crystal & symmetry & functional & calculated E$_g$ (direct) [eV] \\
\hline
Pb$_2$CdSe$_2$Te & P3m1, no. 156 & DFT-HSE06 & 0.996 \\